First-principles data

formula, space group, system, method, remark, result
gas-phase ion-pair formation e⁻ + BCl2(NHMe) → BCl(NHMe)⁺ + Cl⁻ + e⁻, -, -, B2GP-PLYP-D3(BJ)//ωB97X-D3(BJ), not checked against measurements, thermochemical threshold at 0 K 8.17 eV
a-InGaZnO₄ functionalized with OH at 6.9 groups/nm², -, "surface O atom (bonded to 2 H and In; donating an H bond to Cl, donating an H bond to O; 0.2 Å above the adsorbate-free surface's top heavy atom) beside intact adsorbed BCl3, surface concentration Γ = 0.86 nm⁻²", r²SCAN+rVV10, "one small patch, and a learned potential made the glass; the surface is metastable, as it has a lower form; a bond of the surface opens", distance from O to its nearest bonded H neighbour 0.98 Å; max. O-H bond distance 1.00 Å; oxygen–indium bond length 2.22 Å; H-to-acceptor separation in the H bond donated to chlorine 2.30 Å; H-to-acceptor separation in the H bond donated to oxygen 1.72 Å
amorphous In-Ga-Zn oxide (In:Ga:Zn = 10:1:1), -, "In atom (bonded to 5 O; 3.61 Å from the defect) at an O vacancy (charge 0; the missing O was bonded to 2 In and 1 Ga; nearest metals In at 1.7 Å, In at 1.8 Å, Ga at 2.2 Å, In at 3.6 Å and Zn at 3.8 Å)", r2SCAN meta-GGA, not checked against measurements; a learned potential made the glass; it may ionize in a larger cell; with the core hole its sign may differ, "ΔE_B(In 1s, initial state) with respect to the pristine-film In average -0.06 eV; defect-induced initial-state shift in the In 1s binding energy of the same atom -0.02 eV"
Co 4-atom cluster supported on TiN(111) with a complete F layer occupying the next layer of N sites, -, "lowest-energy structure found, unreacted with the surface", RPBE, the same calculation in r2SCAN+rVV10 missed its lab check; rests on an intact structure that is metastable against reacting with the surface; an idealized termination, "−E_form per atom of the adsorbed cluster, relative to isolated adatoms (positive = stable) 1.09 eV; dissociation energy for loss of one atom as an isolated adatom 1.91 eV; per-atom energy with the bulk metal as zero 2.51 eV; average energy per atom needed to remove all atoms of the cluster from the surface to vacuum as free atoms 1.84 eV; E_2 + E_2 − E_N (adsorbed clusters, N the total number of atoms) 2.30 eV"
molybdenum, "Im3̄m, No. 229", substitutional argon, LAK + defect scattering theory, -, specific residual resistivity (dilute limit) 10.4 μΩ cm per at.%
Al₂Y, "Fd3̄m, No. 227", -, RPBE + Boltzmann transport, the same calculation in r2SCAN missed its lab check, "electron mean free path at 295 K, ρλ/ρ_ph 5.51 nm; electronic mean free path at 295 K, weighted by contribution to the current 6.74 nm"
substitutional Ge at a top-layer Si site of the Si-terminated PtSi(011) surface, -, axes chosen so that b < a < c, rev-vdW-DF2, -, signed vertical distance of Ge above the clean slab's top atoms 0.26 Å; Ge off-centering distance 0.26 Å; shortest d(Ge–Pt) 2.61 Å; shortest d(Ge–Si) 2.88 Å; Bader charge on Ge 0.45 e; largest shift in a host atom's position 0.06 Å
"H₃PO₄-assisted Si(NH₂)₃-N(SiH₃)₂ + H2O reaction (aqueous Si–N cleavage, silicon nitride cluster model)", -, "1 M etchant, 3 more waters treated explicitly, associative channel", PBE0-D3(BJ)/SMD//B3LYP-D4, this method missed its lab check, "Gibbs free energy of association of the separated reactants into the reactant complex at 25 °C -13.2 kJ/mol; relative Gibbs energy of TS1 (Si-O formation, 25 °C, separated reactants taken as zero) 7.9 kJ/mol; G_rel of the 1st intermediate (adduct, T = 25 °C, referenced to separated reactants) -14.2 kJ/mol; ΔG(TS2, 2 H transfers) vs. separated reactants at 25 °C -13.5 kJ/mol; ΔG of the second intermediate vs. separated reactants (adduct, 25 °C) -67.2 kJ/mol; ΔG(separated reactants → adduct IM3) at 25 °C -49.2 kJ/mol"
clean (111) surface of platinum, -, "Cl atom (bonded to 3 Pt of the surface; one of 2 alike) of the adsorbed product of the step MoO2Cl* → MoO2* + Cl* (earlier: MoO2Cl2 dissociates at its bond to Cl), surface concentration Γ = 0.94 nm⁻²", r²SCAN+rVV10, the program warned about the relaxation's electronic state; the product may have lower forms, shortest Cl(adsorbate)–Pt(surface) bond length 2.45 Å; maximum Cl–Pt bond distance to the substrate 2.49 Å; perpendicular height above the outermost heavy atom of the adsorbate-free substrate 1.8 Å
gaseous Sn(O2CH), -, name: (formato)tin, ωB97X-D3(BJ), -, distance between the central Sn atom and a coordinating O atom 2.252 Å; O-Sn-O bond angle 58 degrees
cleavage of the Rh(CO)–H bond in gas-phase RhH(CO), -, -, r²SCAN-D4//ωB97X-D3(BJ), not checked against measurements, bond dissociation energy (BDE) at 0 K 2.92 eV
c-silicon, -, "zirconium interstitial, charge +1, spin 3/2, about Td symmetry, nucleus: Si with 4 Si at 2.34 to 2.47 Å and 1 Zr at 2.81 Å, 2.81 Å from the atom with the most spin, mean of 6 alike", r²SCAN on HSE06 geometries, -, atomic spin population (Voronoi partitioning) 0.150 electrons
3C-SiC (F-43m) with Sn on 0.926% of the C sites (4.5×10²⁰ cm⁻³), -, "periodic array of neutral dopants, at the undoped r2SCAN lattice, no spin-orbit coupling", LAK on r²SCAN geometries, not checked against measurements, number of itinerant carriers in the host bands per dopant 0.00
isolated Al⁰–In⁰ atom pair, -, "lowest state identified, negative values mean the indium end is negative", scalar-relativistic r²SCAN, -, permanent dipole moment (PDM) at R = 1.8 Å 0.10 D; permanent dipole moment (PDM) at R = 2 Å 0.15 D; permanent dipole moment (PDM) at R = 2.2 Å 0.20 D; permanent dipole moment (PDM) at R = 2.4 Å 0.26 D
amorphous SiO2 with 4.1 OH per nm², -, "MoO2Cl2 adsorbed on a full inhibitor layer of 1,3-diisopropylimidazol-2-ylidene (bound by IiPr + H* → C9H17N2*; 0.7 per nm²), 1.45 nm² cell, gas at 10 Pa", transition-state theory on ωB97M-V//r²SCAN+rVV10, not checked against measurements; one patch of a glass that a learned potential made; the slab has a lower form; with estimated vibrations, "log₁₀ of the equilibrium fractional surface coverage of the undissociated molecule at 400 °C, reactions excluded -1.3"
amorphous In-Zn oxide (In:Zn = 1:3), -, "Zn atom (bonded to 4 O; 3.93 Å from the defect) at an O vacancy (charge +2; the missing O was bonded to 1 In and 3 Zn; nearest metals In at 2.1 Å, Zn at 2.3 Å, Zn at 2.7 Å, Zn at 3.1 Å and Zn at 3.2 Å)", r2SCAN meta-GGA, such values missed their lab check; a learned potential made the glass, ⁶⁷Zn quadrupole coupling constant (C_Q) 13.8 MHz; electric-field-gradient (EFG) asymmetry η 0.81
wurtzite Al₀.₆₇Sc₀.₃₃N with 8.33% Y on the cation sublattice, -, "(0001) layer biaxially strained by -2%, one Al₂₈Sc₁₆Y₄N₄₈ quasirandom cell, no configurational averaging", DFT-LDA, not checked against measurements, clamped static relative permittivity perpendicular to the c axis 10.40; clamped static relative permittivity along the c axis 13.46
gaseous TiF4(OMe2)⁺, -, "doublet, in loosely held pieces, cation of: (dimethyl ether)tetrafluorotitanium", ωB97X-D3(BJ), -, vibrational zero-point energy 2.371 eV
wurtzite zinc oxide, "P6₃mc, No. 186", "hydrogen interstitial, charge +1, C3v symmetry, local vibrational mode: the 2nd highest of 3, a bend or wag of H across its bond to O, 2-fold degenerate", RPBE at r²SCAN's lattice, -, harmonic vibrational frequency 602 cm⁻¹
"MFM capacitor at V = 0 (film: Pca21 Hf₀.₅Zr₀.₅O₂ (111), both electrodes: WN (0001) with N termination)", -, "ferroelectric: ordered alloy, 6 cation layers, single domain, electrodes: NiAs-type WN strained to the ferroelectric, interfaces: abrupt, polarization reference: cubic fluorite", r²SCAN+rVV10, not checked against measurements, mean bulk cation–anion polar displacement along the out-of-plane direction 0.17 Å
"freestanding (001)-oriented ZrO₂ thin film 6 cation layers thick, cut from the ferroelectric orthorhombic Pca2_1 phase", -, "polar axis along c, 2 × (O → 2 F) per face per 27 Å² cell, face polarity as cut", r²SCAN+rVV10, not checked against measurements, "relative energy of the parent bulk polymorph, referenced to bulk monoclinic P21/c 34.8 meV per cation"
gas-phase dissociative electron attachment e⁻ + GeH3(NMe2) → GeH3 + NMe2⁻, -, -, PBE0-D3(BJ)//ωB97X-D3(BJ), not checked against measurements, thermochemical threshold at 0 K 2.47 eV
"a C dangling bond (backed by three C, a C on a Si site of the top layer) near the interface of SiO2 on the polar faces of 4H-SiC (model 4)", -, "0.9 Å into the 4H-SiC from interface 1, the Si face, (0001), of 4H-SiC against SiO2, total charge -1, reaction: C-H + H in a bond of the channel → bare C + H2", HSE06 + transition-state theory with a kT/h prefactor, one path at one site in one model; the bonds that change differ from those named; this method missed its lab check, "log10 k_f (k_f in s⁻¹, ZPE-corrected) at 125 °C -6.9; log10 k_f (k_f in s⁻¹, ZPE-corrected) at 400 °C 1.4; log10 k_−1 (k_−1 in s⁻¹, reverse step, ZPE-corrected) at 125 °C 7.5; log10 k_−1 (k_−1 in s⁻¹, reverse step, ZPE-corrected) at 400 °C 9.9"
4H-silicon carbide, "P6₃mc, No. 186", "zinc atom occupying a silicon lattice site, 4H polytype, charge +1, spin 3/2, on the hexagonal site of Si, about C3v symmetry, nucleus: Si with 4 C at 1.87 to 1.89 Å, 1.87 Å from the atom with the most spin, mean of 3 alike", HSE06 hybrid DFT, the isotropic part lacks core polarization, Fermi-contact hyperfine coupling a for silicon-29 7.69 MHz; anisotropic ²⁹Si hyperfine constant b (A∥ = a + 2b) -0.53 MHz